First-principles data

| Compound | Symmetry | Case | Theory | Remark | Result | lab value |
|---|---|---|---|---|---|---|
| In4GaP4As | I-4m2, no. 119 | external pressure of 1 GPa | GFN1-xTB (tight binding) | - | cell volume per atom 25.4 Å3/atom | - |
| In4As3Bi | Amm2, no. 38 | - | GGA-PBEsol | - | mass per unit volume 6.083 g/cm^3; average nearest-neighbor distance ⟨d_NN⟩ 2.671 angstrom; lattice parameter a 4.405 angstrom; cell length b 8.840 angstrom; c-axis lattice parameter 12.52 angstrom; In-site bond length averaged over the 4 nearest neighbours 2.707 angstrom | - |
| HfZr2Pt3In3 | Amm2, no. 38 | - | GGA-PBEsol | - | N(E) within ~0.2 eV of E_F 0.333 states/eV per atom; modulus of rigidity (Hill average) 59.94 GPa; VRH Young's modulus 159.4 GPa; Poisson's ratio (Voigt–Reuss–Hill average) 0.330; polycrystalline longitudinal sound velocity 4.344 km/s; transverse sound velocity v_t of the polycrystalline aggregate 2.188 km/s | - |
| Zr2Co2Ag | Immm | +1.5% biaxial strain in the (001) plane, other dimensions held | GGA-PBEsol | without LO-TO splitting | highest Γ-point phonon frequency 276 1/cm | - |
| MgMn4Sn | F-43m | - | DFT-LDA | - | cell volume per atom 12.6 Å3/atom | - |
| ZrNbW2N2 | Amm2, no. 38 | - | optPBE-vdW | - | heat of formation -0.61 eV/atom | - |
| NaAg2Cl3 | Immm, no. 71 | - | SCAN | - | theoretical direct gap E_g,dir 2.465 eV | - |
| LaPbO2Cl | I4mm, no. 107 | - | GGA-PBEsol | - | θ_D^el 217.9 K | - |
| Y2Ni2Si | Immm, no. 71 | - | r²SCAN | - | λ_ep 0.516; electron mean free path at room temperature 3.259 nm | - |
| ZrS2 | R-3m | - | LDA (VWN) | - | theoretical E_gap 0.82 eV | ZrS2 (P-3m1): band gap 1.68 eV (n-type) |
| chromium tetraboride (CrB4) | Immm, no. 71 | -1.6% (001) biaxial strain | GGA-PBEsol | - | frequency of the lowest Γ-point optical mode (negative values denote imaginary frequencies) 440.8 1/cm | - |
| In4PAsSb2 | R3m, no. 160 | external pressure of 1 GPa | r²SCAN | - | dilatation ΔV/V -1.862 % | - |